Simulation summary

According to ωB97M-V//r2SCAN+rVV10, H2 adsorbed on amorphous MoO3 with 4.1 OH per nm² (a model of molybdenum's native oxide), carrying the product of O-H* + MoO2(acac)2 → O-MoO2(acac)* + Hacac (supercell area of 1.46 nm²) (remark: not checked against measurements; one patch of a glass that a learned potential made; the precursor's own reaction is doubtful) has a molecular adsorption energy (negative if bound) of -0.10 eV.

At the r2SCAN+rVV10 level, dicarbonyl(cyclopentadienyl)cobalt adsorbed on a full inhibitor layer of aniline (bound by aniline → C6H6N* + ½ H2; 2.0 per nm²), less one molecule per cell, on bare Co(0001) (1.47 nm² cell) (remark: not checked against measurements) shows a molecular adsorption energy (negative if bound) of -2.73 eV.

According to r2SCAN+rVV10, AlCl3 adsorbed on a full inhibitor layer of (dimethylamino)trimethylsilane (bound by SiMe3(NMe2) → SiC5H14N* + ½ H2; 2.0 per nm²), less one molecule per cell, on clean Mo(110) (supercell area of 1.54 nm²) (remark: not checked against measurements) has a molecular adsorption energy (negative if bound) of -3.14 eV.

According to rev-vdW-DF2//r2SCAN+rVV10, (cyclopentadienyl)tris(dimethylamido)hafnium adsorbed on a full inhibitor layer of 1-octanethiol (bound by OctSH + OH* → C8H17S* + H2O; 4.2 per nm²), less one molecule per cell, on amorphous HfO2 surface with an OH density of 6.7 nm⁻² (supercell area of 1.19 nm²) (remark: not checked against measurements; one patch of a glass that a learned potential made) has a molecular adsorption energy (negative if bound) of -0.77 eV.

At the rev-vdW-DF2//r2SCAN+rVV10 level, HfCl4 adsorbed on a full inhibitor layer of aniline (bound by aniline + OH* → C6H6N* + H2O; 3.3 per nm²) on La2O3(0001) (hexagonal, hydroxylated, 10.0 OH/nm²) (supercell area of 1.20 nm²) (remark: not checked against measurements; the slab has a lower form; the surface has many forms, and lower ones may exist) shows a molecular adsorption energy (negative if bound) of -0.53 eV.

According to r2SCAN+rVV10, dicarbonyl(methylcyclopentadienyl)(nitrosyl)molybdenum adsorbed on a full inhibitor layer of aniline (bound by aniline → C6H6N* + ½ H2; 2.7 per nm²), less one molecule per cell, on clean W(110) (supercell area of 1.48 nm²) (remark: not checked against measurements) has a molecular adsorption energy (negative if bound) of -1.20 eV.

According to rev-vdW-DF2//r2SCAN+rVV10, bis(ethylcyclopentadienyl)ruthenium adsorbed on a full inhibitor layer of p-toluidine (bound by toluidine → C7H8N* + ½ H2; 1.9 per nm²), less one molecule per cell, on bare Ru(0001) (1.57 nm² cell) (remark: not checked against measurements) has a molecular adsorption energy (negative if bound) of -1.95 eV.

According to r2SCAN+rVV10, TiI4 adsorbed on a full inhibitor layer of butanethiol (bound by BuSH → C4H9S* + ½ H2; 6.1 per nm²), less one molecule per cell, on clean Cu(111) (supercell area of 1.48 nm²) (remark: not checked against measurements) has a molecular adsorption energy (negative if bound) of -0.94 eV.